Calculations on MnGaSn (I4/mmm) (spins alternating (001) planes) with DFT (PBEsol) yield a volume of 16.8 Å³ per atom. Calculations on Hf3Rh2PdAl3 (P-62m) ((0001)-plane biaxial strain: -2%) with DFT (r2SCAN) yield a lattice constant a of 6.987 Å, a lattice constant c of 3.556 Å, a density of 10.26 g/cm³, a mean distance to the nearest neighbour of 2.628 Å, a shortest distance from Pd to its first shell of neighbours of 2.525 Å and a longest distance from Pd to its first shell of neighbours of 2.525 Å. Calculations on Cd2Al3GaTe8 (C2) with DFT (LDA) (remark: doubtful: it includes the strain energy of another functional's geometry) yield a formation energy of -0.37 eV per atom. Calculations on YFe2Al2 (I4/mmm) (moments aligned ferromagnetically) with AM05 yield a density of states within about 0.4 eV of the Fermi level of 1.051 states/eV per atom, a spin polarisation near the Fermi level of -26.75 % and a largest spin moment on one atom of 0.720 μB. Calculations on Sr5TaSb3O15 (P3m1) with BLYP yield a mean electron effective mass of 0.39 electron masses. With PET-MAD-S 1.6 (machine-learned potential), we obtain for InSb (Cmcm) ((010)-plane biaxial strain: +0.5%) an energy relative to the unstrained cell of 0.354 meV/atom and a mean in-plane stress, positive in tension of 0.307 GPa. With r²SCAN+D3(BJ), we obtain for Xe (Fm-3m) (under 2 GPa pressure) a mean electron effective mass of 0.33 electron masses. Calculations on CoPtNi3Al3 (P4mm) with DFT (r2SCAN) yield a lattice constant a of 2.836 Å, a lattice constant c of 11.80 Å, a density of 8.939 g/cm³ and a mean distance to the nearest neighbour of 2.449 Å. Calculations on LaIrSbO6 (P312) with MACE-MPA-0 (machine-learned potential) yield a volume of 14.2 Å³ per atom. Calculations on MgPb4SSe4 (I4/m) (under 1.5 GPa pressure) with BEEF-vdW yield a volume of 27.7 Å³ per atom. Calculations on ordered InAs0.875Sb0.125 (R3) with MS-B86bl yield a volume of 27.1 Å³ per atom. With SCAN+rVV10, we obtain for Ba2GdSbO6 (Fm-3m) a net magnetic moment of 0.70 μB per atom.